Simulation summary

Formula; Space group; Functional; Density of states within about 0.2 eV of the Fermi level [states/eV per atom]
monoclinic Pd3NiGe2Si2; Pm; LDA; 0.321